compound & space group & system & functional & remark & maximum host-atom displacement [Å] \\
\hline
hexagonal Sr$_2$Au$_2$PAs & P$\bar{6}$m2 & neutral Li$_{\mathrm{i}}$ center, 24-atom supercell & r2SCAN & - & 0.278 \\
Cr3B2 & P4/mbm & neutral H interstitial, 30-atom cell & r2SCAN & - & 0.206 \\
hexagonal Ta$_2$VN$_3$ & P$\bar{6}$m2 & neutral B$_{\mathrm{i}}$ center, 24-atom supercell & PBEsol & - & 0.072 \\
tetragonal MoNi$_8$ & I4/mmm & neutral H$_{\mathrm{i}}$ center, 27-atom supercell & r2SCAN & - & 0.035 \\
tetragonal LaAgOSe & P4/nmm & neutral La$_{\mathrm{i}}$ center, 32-atom supercell & r2SCAN & doubtful: a label or description may not fit the structure that was computed & 0.978 \\
trigonal Mg$_3$La$_3$Ir$_2$Au & P31m & neutral Mg$_{\mathrm{i}}$ center, 27-atom supercell & PBEsol & - & 1.290 \\
hexagonal Y$_{10}$Sn$_3$As$_3$ & P$\bar{6}$2m & neutral H$_{\mathrm{i}}$ center, 32-atom supercell & r2SCAN & - & 0.039 \\
orthorhombic K$_2$CdSn & Cmcm & neutral Cd$_{\mathrm{i}}$ center, 32-atom supercell & r2SCAN & - & 1.123 \\
tetragonal HgZn$_4$Te$_5$ & I$\bar{4}$m2 & neutral Cu$_{\mathrm{i}}$ center, 30-atom supercell & r2SCAN & - & 0.200 \\
rhombohedral Y$_4$TeSe$_2$ & R$\bar{3}$m & neutral Se$_{\mathrm{i}}$ center, 28-atom supercell & r2SCAN & - & 0.152 \\
cubic TiIrAl$_3$ & Pm$\bar{3}$m & neutral H$_{\mathrm{i}}$ center, 30-atom supercell & r2SCAN & - & 0.033 \\
tetragonal CaMnRhP$_2$ & I$\bar{4}$m2 & neutral O$_{\mathrm{i}}$ center, 25-atom supercell & r2SCAN & - & 0.275 \\
Sc2IrPtIn4 & Amm2 & neutral Sc vacancy (next to 2 Pt), 24-atom cell & r2SCAN & - & 0.271 \\
Ba3CaTe4 & P2/c & neutral Ba interstitial, 32-atom cell & r2SCAN & - & 2.964 \\
triclinic LaAu$_9$Zn$_3$ & P$\bar{1}$ & neutral Au$_{\mathrm{i}}$ center, 26-atom supercell & r2SCAN & - & 2.358 \\
Ba4PdSeI2 & P2/m & neutral Pd interstitial, 32-atom cell & r2SCAN & - & 0.476 \\
tetragonal SrAuZn$_3$ & I4mm & neutral B$_{\mathrm{i}}$ center, 25-atom supercell & r2SCAN & - & 0.652 \\
Ru6Pt & C2/m & neutral C interstitial, 35-atom cell & r2SCAN & - & 0.130 \\
orthorhombic SrPb$_2$F$_6$ & Immm & neutral Sr$_{\mathrm{i}}$ center, 36-atom supercell & HSE06 & - & 2.331 \\
Hg8STe7 & Fmm2 & neutral O interstitial, 32-atom cell & r2SCAN & - & 0.934 \\
UH2O4 & Cmce & neutral O interstitial, 56-atom cell & r2SCAN & - & 0.796 \\
rhombohedral Y$_8$Ge$_3$PS$_4$ & R$\bar{3}$m & neutral P$_{\mathrm{i}}$ center, 32-atom supercell & r2SCAN & - & 0.452 \\
monoclinic InGaP$_2$ & Cm & neutral In$_{\mathrm{i}}$ center, 32-atom supercell & r2SCAN & - & 2.465 \\
hexagonal V$_3$Pd$_4$ & P6/mmm & neutral O$_{\mathrm{i}}$ center, 28-atom supercell & r2SCAN & - & 0.484 \\